{"formula": "Sr2Pt4NiGe3", "sg": "P-4m2, tetragonal", "case": "gallium incorporated on the platinum sublattice (site 2 of 3), 25% Ga", "xc": "HSE06", "density of states within about 0.4 eV of the Fermi level [states/eV per atom]": 0.464}
{"formula": "Ti5Al2N3", "sg": "R-3m, rhombohedral", "xc": "r²SCAN+rVV10", "density of states within about 0.4 eV of the Fermi level [states/eV per atom]": 0.436}
{"formula": "Zr4NbCN4", "sg": "R-3m, rhombohedral", "case": "neutral niobium-on-zirconium antisite defect (next to 6 N), 30-atom cell", "xc": "r²SCAN+SOC", "density of states within about 0.4 eV of the Fermi level [states/eV per atom]": 0.272}
{"formula": "V2Rh9Al", "sg": "P4/mmm, tetragonal", "case": "indium incorporated on the aluminum sublattice, 1 in 4", "xc": "r²SCAN+SOC", "density of states within about 0.4 eV of the Fermi level [states/eV per atom]": 0.767}
{"formula": "Ag2Co6CuIrAl6", "sg": "I4mm", "xc": "PBEsol", "density of states within about 0.4 eV of the Fermi level [states/eV per atom]": 0.775, "spin polarisation near the Fermi level [%]": -41.51, "largest spin moment on one atom [μB]": 1.614}
{"formula": "TiNb4C4", "sg": "I4/m", "case": "neutral Ti-on-Nb antisite, 36-atom cell", "xc": "HSE06", "density of states within about 0.4 eV of the Fermi level [states/eV per atom]": 0.309}
{"formula": "Sc5Si3", "sg": "P63/mcm", "case": "Ni substituting for Si, 1 in 12", "xc": "r2SCAN", "density of states within about 0.4 eV of the Fermi level [states/eV per atom]": 0.674}
{"formula": "Sr5Pd2In", "sg": "Fmmm", "xc": "N12", "density of states within about 0.4 eV of the Fermi level [states/eV per atom]": 0.609}
{"formula": "La2Ir2Cu", "sg": "C2/m, monoclinic", "xc": "PBEsol", "remark": "doubtful: it relaxed to a cell whose proportions differ from the given one's by over 8%", "density of states within about 0.4 eV of the Fermi level [states/eV per atom]": 0.623}
{"formula": "PtTa2Se6", "case": "neutral selenium vacancy (site 1 of 3) in a sheet, 27-atom cell", "xc": "r²SCAN+D3(BJ)-ATM", "density of states within about 0.4 eV of the Fermi level [states/eV per atom]": 0.202}
{"formula": "V4Cr", "sg": "R-3m, rhombohedral", "case": "neutral chromium vacancy, 35-atom cell", "xc": "HSE06", "density of states within about 0.4 eV of the Fermi level [states/eV per atom]": 0.960}
{"formula": "VSnS4", "sg": "P2_1/c, monoclinic", "case": "neutral vanadium vacancy, 24-atom cell", "xc": "r2SCAN", "density of states within about 0.4 eV of the Fermi level [states/eV per atom]": 0.350, "spin polarisation near the Fermi level [%]": 21.24, "net spin moment of the cell [μB]": 3.201, "largest spin moment on one atom [μB]": 1.961}
{"formula": "ScZrIrAg", "sg": "F-43m, cubic", "case": "neutral silver-on-zirconium antisite defect, 32-atom cell", "xc": "optB88-vdW", "density of states within about 0.4 eV of the Fermi level [states/eV per atom]": 0.714}
{"formula": "cobalt monogermanide (CoGe)", "sg": "R-3m, rhombohedral", "xc": "mBEEF", "density of states within about 0.4 eV of the Fermi level [states/eV per atom]": 0.281, "spin polarisation near the Fermi level [%]": 18.42, "largest spin moment on one atom [μB]": 0.965}
{"formula": "Co2MgAl", "sg": "I4/mmm, tetragonal", "xc": "WC", "density of states within about 0.4 eV of the Fermi level [states/eV per atom]": 1.093}
{"formula": "iridium (Ir)", "sg": "C2/m, monoclinic", "xc": "optB88-vdW", "density of states within about 0.4 eV of the Fermi level [states/eV per atom]": 1.048}
{"formula": "CaTi2Ir2", "sg": "I4/mmm, tetragonal", "case": "neutral calcium-on-titanium antisite defect, 25-atom cell", "xc": "r²SCAN+SOC", "density of states within about 0.4 eV of the Fermi level [states/eV per atom]": 0.628}
{"formula": "AgGa2Se4", "sg": "P-42m, tetragonal", "case": "indium incorporated on the silver sublattice, 1 in 4", "xc": "r²SCAN+SOC", "density of states within about 0.4 eV of the Fermi level [states/eV per atom]": 0.361}
{"formula": "LaScGa6", "sg": "P4/mmm", "case": "Zn substituting for Ga (next to 8 Ga, 2 La and 2 Sc), 1 in 24", "xc": "HSE06", "density of states within about 0.4 eV of the Fermi level [states/eV per atom]": 0.371}
{"formula": "SrRh6As4", "sg": "P-6m2, hexagonal", "case": "neutral arsenic-on-rhodium antisite defect (12-fold site), 33-atom cell", "xc": "r2SCAN", "density of states within about 0.4 eV of the Fermi level [states/eV per atom]": 0.460}
{"formula": "In3Se3S", "sg": "R-3m, rhombohedral", "xc": "PBEsol", "density of states within about 0.4 eV of the Fermi level [states/eV per atom]": 0.321, "shear modulus (Hill average) [GPa]": 9.59, "Young's modulus (Hill average) [GPa]": 27.17, "highest zone-centre vibration of the computed cell [cm⁻¹]": 260.1, "energy of mixing from In3S4 and In3Se4 in the Fd-3m structure [meV/atom]": 3.920, "Poisson's ratio (Hill average)": 0.416}
{"formula": "Ti2TaNbC4", "sg": "I4/mmm", "xc": "MS1", "density of states within about 0.4 eV of the Fermi level [states/eV per atom]": 0.281}
{"formula": "ScNbRuRh", "sg": "F-43m, cubic", "case": "neutral niobium-on-rhodium antisite defect, 32-atom cell", "xc": "r2SCAN", "density of states within about 0.4 eV of the Fermi level [states/eV per atom]": 0.659}
{"formula": "TaWS4", "sg": "R3m, rhombohedral", "xc": "LDA", "density of states within about 0.4 eV of the Fermi level [states/eV per atom]": 0.348}
{"formula": "W3TaNb2Pt6", "sg": "C2/m", "xc": "SCAN", "density of states within about 0.4 eV of the Fermi level [states/eV per atom]": 0.608}
{"formula": "Mg2TaPd9", "sg": "P4/mmm, tetragonal", "xc": "HSE06", "density of states within about 0.4 eV of the Fermi level [states/eV per atom]": 0.458}
{"formula": "Mo3VS3Se5", "sg": "P3m1, trigonal", "case": "arsenic incorporated on the selenium sublattice (site 4 of 5), 1 in 15", "xc": "HSE06+D3(BJ)", "density of states within about 0.4 eV of the Fermi level [states/eV per atom]": 0.168, "largest spin moment on one atom [μB]": 1.181}
{"formula": "KTi2F7", "sg": "Cmmm, orthorhombic", "case": "neutral titanium self-interstitial, 30-atom cell", "xc": "vdW-DF2", "density of states within about 0.4 eV of the Fermi level [states/eV per atom]": 0.359, "spin polarisation near the Fermi level [%]": 86.24, "net spin moment of the cell [μB]": 8, "largest spin moment on one atom [μB]": 1.149}
{"formula": "SrAg6In4", "sg": "P3, trigonal", "case": "germanium incorporated on the indium sublattice (11-fold site), 1 in 12", "xc": "AM05", "density of states within about 0.4 eV of the Fermi level [states/eV per atom]": 0.372}
{"formula": "Ba3LaTe4", "sg": "Cmmm, orthorhombic", "case": "potassium incorporated on the barium sublattice (site 1 of 2), 1 in 12", "xc": "HSEsol", "density of states within about 0.4 eV of the Fermi level [states/eV per atom]": 0.252}
{"formula": "Ti2IrRhNi2Al2", "sg": "P-4m2, tetragonal", "xc": "v2-sregTM", "density of states within about 0.4 eV of the Fermi level [states/eV per atom]": 0.796}
{"formula": "Mg2Pd3Sn", "sg": "C2/m", "xc": "SG4", "density of states within about 0.4 eV of the Fermi level [states/eV per atom]": 0.366}